First-principles data

Compound, Symmetry, Theory, Result
trigonal Ca4 Nb2 O9, P-3c1, harmonic phonons in HSE06 (as a correction to r²SCAN's), "⟨ωph⟩ (HSE06) 347 cm^-1; E_ZPE from HSE06 phonons 64.6 meV/atom; lowest phonon frequency at cell-doubling wavevectors (HSE06, negative if imaginary) 38 cm^-1; upper limit of the phonon spectrum calculated with HSE06 781 cm^-1; per-axis RMS thermal displacement of O atoms at 0 K from HSE06 0.0568 Å; average force constant of oxygen (HSE06) 195 N/m"
Be2SnSiAs4, I-4, harmonic phonons in HSE06 (as a correction to r²SCAN's), "⟨ωph⟩ (HSE06) 274 cm^-1; E_ZPE from HSE06 phonons 50.9 meV/atom; lowest phonon frequency at cell-doubling wavevectors (HSE06, negative if imaginary) 69 cm^-1; upper limit of the phonon spectrum calculated with HSE06 568 cm^-1; per-axis RMS thermal displacement of Sn atoms at 0 K from HSE06 0.0361 Å; average force constant of tin (HSE06) 199 N/m"
Sc2Ti2O7, C2/m, harmonic phonons in HSE06 (as a correction to r²SCAN's), "⟨ωph⟩ (HSE06) 392 cm^-1; E_ZPE from HSE06 phonons 72.8 meV/atom; lowest phonon frequency at cell-doubling wavevectors (HSE06, negative if imaginary) 81 cm^-1; upper limit of the phonon spectrum calculated with HSE06 1000 cm^-1; average force constant of oxygen (HSE06) 225 N/m; average O phonon frequency (HSE06) 430 cm^-1"
wurtzite ZnO, P63mc, harmonic phonons in HSE06 (as a correction to r²SCAN's), "⟨ωph⟩ (HSE06) 321 cm^-1; E_ZPE from HSE06 phonons 59.6 meV/atom; lowest phonon frequency at cell-doubling wavevectors (HSE06, negative if imaginary) 74 cm^-1; upper limit of the phonon spectrum calculated with HSE06 565 cm^-1; per-axis RMS thermal displacement of O atoms at 0 K from HSE06 0.0531 Å; average force constant of oxygen (HSE06) 205 N/m"
Mg2ZnAs2, P3m1, harmonic phonons in HSE06 (as a correction to r²SCAN's), "⟨ωph⟩ (HSE06) 167 cm^-1; E_ZPE from HSE06 phonons 31.1 meV/atom; lowest phonon frequency at cell-doubling wavevectors (HSE06, negative if imaginary) 44 cm^-1; upper limit of the phonon spectrum calculated with HSE06 322 cm^-1; per-axis RMS thermal displacement of Zn atoms at 0 K from HSE06 0.04983 Å"
dolomite-type CaSn(BO3)2, -, harmonic phonons in HSE06 (as a correction to r²SCAN's), "⟨ωph⟩ (HSE06) 536 cm^-1; E_ZPE from HSE06 phonons 99.7 meV/atom; lowest phonon frequency at cell-doubling wavevectors (HSE06, negative if imaginary) 80 cm^-1; phonon ω_max (HSE06) 1416 cm^-1"
antifluorite Li2Te, Fm-3m, harmonic phonons in HSE06 (as a correction to r²SCAN's), ⟨ωph⟩ (HSE06) 214 cm^-1; E_ZPE from HSE06 phonons 39.9 meV/atom; lowest HSE06 phonon frequency among modes that double the primitive cell (negative if imaginary) 56 cm^-1; upper limit of the phonon spectrum calculated with HSE06 401 cm^-1
monoclinic lanthanum(III) tungstate (La2W3O12), C2/c, harmonic phonons in HSE06 (as a correction to r²SCAN's), "⟨ωph⟩ (HSE06) 373 cm^-1; E_ZPE from HSE06 phonons 69.4 meV/atom; lowest phonon frequency at cell-doubling wavevectors (HSE06, negative if imaginary) 27 cm^-1; upper limit of the phonon spectrum calculated with HSE06 1000 cm^-1; per-axis RMS thermal displacement of W atoms at 0 K from HSE06 0.03096 Å"